Q: What does r2SCAN meta-GGA give for delafossite AgNiO₂ in R3̄m?
A: The density is 7.29 g/cm³, the energy above competing phases is -61 meV/atom, the cohesive energy is 4.11 eV/atom and the states at Fermi level is 0.41 per eV per atom.

Q: What does optB86b-vdW give for SnGe₂As₃ in Cm?
A: The density is 5.36 g/cm³ and the states at Fermi level is 0.01 per eV per atom.

Q: What does r2SCAN meta-GGA give for Cs₆BiTeF in F4̄3m?
A: The density is 4.65 g/cm³, the energy above competing phases is 66 meV/atom, the cohesive energy is 2.28 eV/atom and the states at Fermi level is 0.03 per eV per atom.

Q: What does r2SCAN meta-GGA give for MgAl2SiN4 in Pmn21?
A: The density is 3.21 g/cm³ and the cohesive energy is 5.59 eV/atom.

Q: What does r2SCAN meta-GGA give for MgCoZn in Imma?
A: The density is 5.70 g/cm³, the energy above competing phases is -3 meV/atom, the cohesive energy is 2.72 eV/atom and the states at Fermi level is 0.37 per eV per atom.

Task: estimate the r2SCAN meta-GGA result for Cs₂CuSb in C2/m.
Answer: density 4.45 g/cm³, energy above competing phases 61 meV/atom and cohesive energy 2.33 eV/atom

Task: estimate the r2SCAN meta-GGA result for ZrSe₂S in P2₁/m.
Answer: density 4.88 g/cm³, energy above competing phases 38 meV/atom and cohesive energy 4.70 eV/atom

Task: estimate the r²SCAN+rVV10 result for NiMnSe3 in P21/c.
Answer: density 5.71 g/cm³ and cohesive energy 3.69 eV/atom